{"compound": "amorphous In-Ga-Zn-O (In:Ga:Zn = 4:2:3)", "system": "O atom (neighbours Ga at 1.92 Å (which has 3 O), Ga at 1.92 Å (4 O), Zn at 1.99 Å (4 O), In at 2.36 Å (6 O); 2.85 Å from the defect) at an O vacancy holding one H (charge -1; as H on metal; the missing O was bonded to 1 In, 1 Ga and 2 Zn; nearest metals Ga at 1.7 Å, Zn at 2.1 Å, In at 2.5 Å, Zn at 2.9 Å and Zn at 3.5 Å)", "method": "HSE06 on r2SCAN geometries", "remark": "such values missed their lab check; a learned potential made the glass; it may ionize in a larger cell; metals trap two of the electrons, and in HSE06 such forms are almost never as stable as charge +1", "quadrupole coupling C_Q of ¹⁷O [MHz]": 4.53, "field-gradient asymmetry η": 0.72}
{"compound": "β-Ga2O3:Hf (C2/m) with [Hf] = 3.2×10²¹ cm⁻³ (8.33% of the Ga sites)", "system": "periodic array of neutral dopants, site beside 6 O, at the undoped r2SCAN lattice, no spin-orbit coupling", "method": "TASK on r2SCAN geometries", "remark": "the same calculation in HSE06 missed its lab check", "optical effective mass along a (undoped host with as many electrons in rigid bands) [m_e]": 0.648, "optical effective mass along b (undoped host with as many electrons in rigid bands) [m_e]": 0.576, "optical effective mass normal to a and b (undoped host with as many electrons in rigid bands) [m_e]": 0.571}
{"compound": "pristine Cu(111) compared to a-HfO2 with a surface OH density of 6.7 per nm²", "system": "initial uptake of dichlorobis(cyclopentadienyl)hafnium after the inhibitor (dimethylamino)trimethylsilane (100 Pa; a layer with a one-molecule gap in each cell wherever it stays), precursor at 10 Pa", "method": "transition-state theory on optB88-vdW//r2SCAN+rVV10 (no better than guessing on published processes)", "remark": "r2SCAN+rVV10 missed its lab check on sticking probabilities; first steps on ideal surfaces, not a film's selectivity; one patch of a glass that a learned potential made; the limits are for a further step that takes 1 s or no time; this approach missed its lab check on selectivity; uptake on Cu(111) may be too high; uptake on HfO2 is rough", "lower limit of log10 of the uptake rate on Cu(111) over that on HfO2 (150 °C)": -9.2, "lower limit of log10 of the uptake rate on Cu(111) over that on HfO2 (250 °C)": -3.4, "upper limit of log10 of the uptake rate on Cu(111) over that on HfO2 (150 °C)": 6.0, "upper limit of log10 of the uptake rate on Cu(111) over that on HfO2 (250 °C)": 4.7}
{"compound": "bare Ru(0001)", "system": "tricarbonyl(1,3-cyclohexadiene)ruthenium adsorbed on a full inhibitor layer of butanal (bound by butanal → C4H7O* + ½ H2; 3.8 per nm²), 1.57 nm² cell", "method": "transition-state theory on optB88-vdW//r2SCAN+rVV10", "remark": "not checked against measurements; with estimated vibrations", "Arrhenius activation energy of molecular desorption (250 °C) [eV]": 0.76, "log10 of the rate constant of molecular desorption in s⁻¹ (150 °C)": 9.0, "log10 of the rate constant of molecular desorption in s⁻¹ (250 °C)": 10.8, "log10 of the rate constant of molecular desorption in s⁻¹ (350 °C)": 11.9}
{"compound": "gas-phase dissociative electron attachment e⁻ + InMe(OEt) → InMe⁻ + OEt", "method": "ωB97M-V//ωB97X-D3(BJ)", "remark": "not checked against measurements; a structure keeps a stray imaginary mode", "thermochemical threshold energy at 0 K [eV]": 1.67}
{"compound": "AlSb", "space_group": "#216", "system": "interstitial As (As_i), with the pure elements as reservoirs", "method": "rev-vdW-DF2 with HSE06 band edges", "remark": "a lower state may be missing; not checked against measurements", "formation energy with Fermi level in mid gap [eV]": 2.37, "most stable charge with Fermi level in mid gap [e]": -1}
{"compound": "F_O in the TiN(001)–m-ZrO2(010)–TiN(001) capacitor stack with 5.5 surplus O per nm²", "system": "7.3 Å from the electrode's outer plane at interface 1, in the monoclinic ZrO2, at a site bonded to 3 Zr, 9.2×10¹³ per cm²", "method": "HSE06", "remark": "one site in one model", "charge state at the electrode's Fermi level [e]": 1, "number of Bader electrons that the electrode gains from the defect": 0.38, "length of the F atom's shortest bond, to Zr [Å]": 2.17, "Bader charge of the F atom [e]": -0.82}
{"compound": "aqueous [Au(C6H5N3)(H2O)]⁺", "system": "linear, singlet, ligand bound by 1 ring N, protonated at ring N; ligand, in any protonation state: benzotriazole", "method": "ωB97M-V/SMD//B3LYP-D4 with 12 explicit outer waters", "total intrinsic atomic orbital charge on the outer waters [e]": 0.26}
{"compound": "Hf in place of one Al atom 2.5 Å below the Al/Sc-terminated Al3Sc(111) surface", "method": "RPBE on rescaled rev-vdW-DF2 geometries", "remark": "the same calculation in rev-vdW-DF2 missed its lab check on pure metals", "substitution energy (Hf taken from solid Hf, Al returned to solid Al) [eV]": 0.98, "segregation energy (from the like site 4.9 Å deep, negative if this site is favored) [eV]": -0.14}
{"compound": "gaseous Mo(O)Me", "system": "name: methyloxomolybdenum", "method": "B2GP-PLYP-D3(BJ)//ωB97X-D3(BJ)", "remark": "not checked against measurements; a ground state's spin is unsure; spin-contaminated", "adiabatic electron affinity [eV]": 0.98, "anion vertical detachment energy [eV]": 0.96}
{"compound": "SiO2 on Si0.75Ge0.25(110) biaxially strained to the Si lattice constant", "system": "Si atom (bonded to 1 H at 1.49 Å and 3 Si at 2.28 to 2.33 Å; bonded to the added H; 1.0 Å into the Si0.75Ge0.25 from the interface) at interstitial H (charge -1; at the interface) in a stack", "method": "HSE06 ΔSCF", "remark": "atoms' shifts narrowly missed their lab check; one small model of the interface; the frozen core made Si's shifts 12% too large in test molecules", "core-level Si 2p binding-energy shift (relative to the same atom without the defect) [eV]": -1.63}
{"compound": "Si44N62H26 model of a-SiN:H with 20% hydrogen content", "system": "reaction Si-N + HF → Si-F + H-N of one molecule with one Si-N bond, at one 1.78 Å bond picked for a low transition state, with the attacked Si bonded to 4 N, and the leaving N to 1 H and 2 Si at angles of 112° and 133° to the bond", "method": "PBE0-D3(BJ) on r2SCAN+rVV10 geometries", "remark": "the same calculation in r2SCAN+rVV10 missed its lab check on reaction energies; the glass is a bond-switching model; the attacked bond doesn't fully break", "reaction energy (from the free gas and the empty glass, negative if favourable) [eV]": -0.62}